[G0W0@ωB97X-D3(BJ)//ωB97X-D3(BJ)] gaseous C3F8, name: octafluoropropane (remark: not checked against measurements): EB of occupied level 8 (numbered from the HOMO, degenerate levels grouped) = 20.2 eV, EB of occupied level 9 (numbered from the HOMO, degenerate levels grouped) = 21.1 eV, EB of occupied level 10 (numbered from the HOMO, degenerate levels grouped) = 21.8 eV, EB of occupied level 11 (numbered from the HOMO, degenerate levels grouped) = 22.2 eV, EB of occupied level 12 (numbered from the HOMO, degenerate levels grouped) = 23.6 eV, EB of occupied level 13 (numbered from the HOMO, degenerate levels grouped) = 25.0 eV
[G0W0@ωB97X-D3(BJ)//ωB97X-D3(BJ)] gaseous GaCl3(PMe3), name: trichloro(trimethylphosphine)gallium (remark: not checked against measurements): EB of occupied level 8 (numbered from the HOMO, degenerate levels grouped) = 15.0 eV, EB of occupied level 9 (numbered from the HOMO, degenerate levels grouped) = 15.0 eV, EB of occupied level 10 (numbered from the HOMO, degenerate levels grouped) = 15.5 eV, EB of occupied level 11 (numbered from the HOMO, degenerate levels grouped) = 16.2 eV, EB of occupied level 12 (numbered from the HOMO, degenerate levels grouped) = 16.7 eV, EB of occupied level 13 (numbered from the HOMO, degenerate levels grouped) = 19.3 eV